Simulation summary

MACE-MPA-0 (machine-learned potential) gives Zr3Nb3Ir2 (R32, No. 155) a ΔH_f of -0.36 eV per atom. OFR2 gives Mn5Co (P-62m) a D(E) averaged from about 0.2 eV below to about 0.2 eV above E_F of 1.221 states/eV per atom.